Simulation summary

compound & case & method & remark & result \\
\hline
Si & S–Cl complex (S$_{Si}$–Cl$_{i}$), charge-state-specific ground-state geometry & DFT-HSE06 & it may have changed its form & (+1/0) transition level above the valence band maximum under -2% biaxial (001) in-plane strain, for the lowest-energy orientation 0.716 eV \\
Ge & Ga–vacancy complex (GaGe–VGe), charge-state-specific ground-state geometry & DFT-HSE06 & the spin is unsure; it may have changed its form; a charge isn't stable at this strain & (-1/-2) transition level above the valence band maximum under -2% biaxial (001) in-plane strain, for the lowest-energy orientation 0.134 eV \\
InP & Be–N complex (BeIn–NP), charge-state-specific ground-state geometry & DFT-HSE06 & the pair may not be bound; a charge isn't stable at this strain & (+2/-1) transition level above the valence band maximum under -2% biaxial (001) in-plane strain, for the lowest-energy orientation -0.051 eV \\